Calculated properties

r²SCAN+rVV10 predicts that the band of the antisymmetric deformation of CH3 bonded to C (mixed with the scissor of CH2 bonded to C and N; antisymmetric deformation of CH3 bonded to N; 10 modes per cell) at the reacting site after the step Hf(NEtMe)4 → Hf(NEtMe)3* + NEtMe* on bare α-quartz SiO2(0001), closed by siloxane bridges (A_cell = 1.4 nm²) (remark: the product may have lower forms) has a contribution of the assigned motion to the band of 57 %.